Calculated properties

Calculations on SnCuO2 (space group P4mm) with PBE+D3(BJ) yield a bulk elastic modulus of 36 GPa.
Calculations on zinc-blende indium antimonide (space group F-43m, no. 216) with DFT (r2SCAN) yield a bulk elastic modulus of 44 GPa. When InSb (F-43m) is measured, the bulk modulus is 47 GPa (zincblende).
Calculations on Zn3S2Se (space group P3m1, no. 156) with DFT (r2SCAN) yield a formation energy per atom of -0.94 eV per atom.
Calculations on CoZr3O4F6 (space group Fm-3m, no. 225) with PBE+U yield a magnetic moment per atom of 0.00 μ_B/atom.